Computed values

When an O atom (bonded to 1 In, 1 Ga and 1 Zn; 2.69 Å from the defect) at interstitial H (charge -1; as H on metal; nearest metals Ga at 1.8 Å, In at 1.9 Å, Ga at 2.8 Å, Ga at 3.0 Å and Zn at 3.2 Å) in non-crystalline In–Ga–Zn oxide with [In]:[Ga]:[Zn] = 1:4:1 is calculated with HSE06 on r2SCAN geometries (remark: such values missed their lab check; a learned potential made the glass; usually not the lowest form at this charge), the C_Q(¹⁷O) is 2.85 MHz.
We ran HSE06 on r2SCAN geometries on an Sn atom dissolved interstitially in amorphous ZrO₂ (q = +4 e, Fermi level in mid-gap, arithmetic mean over the global-minimum sites of the cells) (remark: not checked against measurements; a learned potential made the glass; this method may prefer other sites) and found that its incorporation energy relative to an isolated Sn atom is -4.06 eV.
We ran rev-vdW-DF2 on the reaction ScCp3* → Sc(cyclo[CCHCHCHCH])Cp2* + H* on Al/Sc-terminated Al3Sc(111) precovered with 6.9 CH3 per nm² (slab cell with a surface area of 2.03 nm²) (remark: this method missed its lab check on clean surfaces' barriers; the surface itself rearranges; the layer rearranges into a higher form than its reference, and a lower one may exist; it binds differently on the clean surface) and found that its transition-state energy relative to that on the clean surface, both referenced to the gas phase is 1.11 eV.
When a Si atom (bonded to 4 F, and to 2 O of the surface) of intact adsorbed SiF4 on hydroxylated monoclinic ZrO₂(1̄11) surface (4.5 bridging OH/nm²) (coverage 0.75 × 10¹⁴ cm⁻²) is calculated with PBEsol ΔSCF on r2SCAN+rVV10 geometries (remark: its lab check passed, but had no case like this; a bond of the surface opens), the BE(Si 2p3/2) relative to E_vac of the surface prior to adsorption (single-line experimental calibration) is 107.65 eV.
We ran PBE0-D3(BJ)/SMD//B3LYP-D4 on the breaking of the Ti-O bond by H₃PO₄(aq) in titanium silicate modeled as the cluster Ti(OSiH₃)₂(OH)-OSiH₃ (with 3 extra explicit water molecules and 1 M etchant, route where the new group first attaches to the metal) (remark: this method missed its lab check; in ωB97M-V/SMD it lies below a neighboring minimum, so is no barrier from that side; includes the metal's uptake of water; the metal may hold too few waters; forms with a further bridge, which can be much lower, were left out) and found that its Gibbs free energy of the second transition state (H transfer) relative to the separated reactants at 25 °C is -5.5 kJ mol⁻¹.
We ran r2SCAN+rVV10 on the etch step (*N)SiF3 + HF(g) + MeOH(g) → *NH + CH3OH(g) + SiF4(g) (HF breaking the last Si-N back bond, with MeOH as the proton's relay; once the site has reacted with 2 HF; the site also has a dative bond) on (0001) surface of β-Si₃N₄ terminated by NH₂ (6.0 nm⁻²) and NH (6.0 nm⁻²) (A_cell = 1.50 nm²) (remark: the reference surface relaxed to a lower form) and found that its change in outward dipole moment per cell after the reaction step and removal of any gaseous product, relative to the surface before the step is 0.57 e Å.
We ran DFT (r2SCAN) on an In atom (bonded to 4 O at 2.03 to 2.15 Å) in indium zinc oxide (amorphous, 5 In per 1 Zn) (non-defective cell, melt-quench realization 7) (remark: such values missed their lab check, which had only other elements; a learned potential made the glass) and found that its indium-115 quadrupolar coupling C_Q is -243 MHz and its quadrupolar asymmetry parameter ηQ is 0.81.
We ran DFT (r2SCAN) on the Asᵢ defect in zinc blende indium monophosphide in #216 (uncharged, spin magnetic moment 1 μB) (remark: its structure depends on the supercell's size) and found that its dNN(As–In) is 2.61 Å, its k_stretch(As–In) for the nearest In is 6.4 eV/Å², its arsenic–indium separation for the 2nd through 4th closest neighboring indium atoms is 2.64 Å and its radial force constant kr between As and each of the 2nd to 4th closest neighbouring In atoms is 5.6 eV/Å².